Simulation summary

Formula	Case	Theory	Wiberg bond index (WBI) of the Mo–oxo bond	Mo–OH Wiberg bond index	Minimum Mo–water Wiberg bond order	Largest Wiberg index between molybdenum and any aqua ligand
[MoO(OH)(H2O)4]²⁺ complex in water	distorted octahedron, spin multiplicity 2	ωB97M-V/SMD//B3LYP-D4 with no outer waters	2.04	0.90	0.23	0.40